DFT results

Ta2IrAl3 (P63/mmc) by BEEF-vdW => density of states N(E) averaged over approximately E_F ± 0.4 eV 0.539 states/eV per atom
L12 NbRu3, Co(Ru), 4.17% Co-doped by DFT (PBEsol) => density of states N(E) averaged over approximately E_F ± 0.4 eV 1.093 states/eV per atom
Ag5ZnIn (P4/mmm), Mg(In), 1/4 substitution by r2SCAN meta-GGA => density of states N(E) averaged over approximately E_F ± 0.4 eV 0.305 states/eV per atom
TaNb2WCo8 (P3m1), V substituting for Nb (next to 12 Co, 1 Nb and 3 W), 1 in 6 by r2SCAN meta-GGA => density of states N(E) averaged over approximately E_F ± 0.4 eV 1.417 states/eV per atom
Au2CuIn2Sn (P-4m2), Pt substituting for Cu, 1 in 4 by r2SCAN meta-GGA => density of states N(E) averaged over approximately E_F ± 0.4 eV 0.369 states/eV per atom
Pt5Pd2Zn (I4/mmm) by r2SCAN meta-GGA => density of states N(E) averaged over approximately E_F ± 0.4 eV 0.911 states/eV per atom
MgTaRu2 (Fm-3m), Hf(Ta), 25% Hf-doped by v2-sregTM (remark: doubtful: differences from other cells or methods may come from unequal k-meshes, smearings or other settings) => density of states N(E) averaged over approximately E_F ± 0.4 eV 0.794 states/eV per atom
TiMo2 (Fd-3m) by DFT-LDA => density of states N(E) averaged over approximately E_F ± 0.4 eV 0.720 states/eV per atom
Ta5Mo3 (P4/mmm) by rMS-RPBEl => density of states N(E) averaged over approximately E_F ± 0.4 eV 0.912 states/eV per atom
Ta2MnSe4 (P-1) by MS1 => density of states N(E) averaged over approximately E_F ± 0.4 eV 0.305 states/eV per atom, largest on-site spin moment 4.154 Bohr magnetons
RuO2 (ruthenium dioxide) (P42/mnm), Re(Ru), 1/8 substitution by DFT-LDA => density of states N(E) averaged over approximately E_F ± 0.4 eV 0.737 states/eV per atom, total magnetization of the cell 0.000 Bohr magnetons, largest on-site spin moment 0.000 Bohr magnetons
BaMoF6 (R-3), Cr(Mo), 1/4 substitution by r2SCAN meta-GGA => density of states N(E) averaged over approximately E_F ± 0.4 eV 0.383 states/eV per atom, spin polarisation near the Fermi level 100 %, total magnetization of the cell 8 Bohr magnetons, largest on-site spin moment 2.363 Bohr magnetons
TiMo3S7Se (Pm), neutral S vacancy (site 4 of 7), 24-atom cell by r2SCAN meta-GGA => density of states N(E) averaged over approximately E_F ± 0.4 eV 0.168 states/eV per atom
ZrTaV4 (F-43m), v(V)^{×}, periodic cell with 24 atoms by DFT (PBEsol) => density of states N(E) averaged over approximately E_F ± 0.4 eV 1.373 states/eV per atom
Cd2SnSiAs4 (I-42m), Ag(Cd), 1/8 substitution by HSE12s => density of states N(E) averaged over approximately E_F ± 0.4 eV 0.163 states/eV per atom
Ti2Mo3Si4 (P21/c), Bi(Si) (next to 4 Mo, 1 Si and 4 Ti), 1/16 substitution by r2SCAN+SOC => density of states N(E) averaged over approximately E_F ± 0.4 eV 0.670 states/eV per atom
CaScS2 (R-3m), Mg(Ca), 1/7 substitution by MGGAC => density of states N(E) averaged over approximately E_F ± 0.4 eV 0.411 states/eV per atom
MoPd6Al (P4/mmm) by DFT-LDA => density of states N(E) averaged over approximately E_F ± 0.4 eV 0.742 states/eV per atom, largest on-site spin moment 0.002 Bohr magnetons
In2NAs (Pmc21), V(In)^{×} (site 2 of 2), periodic cell with 32 atoms by HSE12s => density of states N(E) averaged over approximately E_F ± 0.4 eV 0.179 states/eV per atom
NbWSi2C4 (P3m1), B(C) (next to 1 Si and 3 W), 1/16 substitution by DFT (PBEsol) => density of states N(E) averaged over approximately E_F ± 0.4 eV 0.356 states/eV per atom
MAX-phase niobium gallium carbide by MGGAC => density of states N(E) averaged over approximately E_F ± 0.4 eV 0.378 states/eV per atom
covellite copper(II) sulfide, V(Cu)^{×} (3-fold site), periodic cell with 36 atoms by AM05 => density of states N(E) averaged over approximately E_F ± 0.4 eV 0.395 states/eV per atom
Zr2TaSi2 (P4/mbm), Bi(Si), 25% Bi-doped by HSE06 hybrid DFT (remark: doubtful: the average over energy may be far from the value at the Fermi level itself, and can even change the other way) => density of states N(E) averaged over approximately E_F ± 0.4 eV 0.322 states/eV per atom
La2Au3ZnGa4 (P-4m2) by AM05 => density of states N(E) averaged over approximately E_F ± 0.4 eV 0.472 states/eV per atom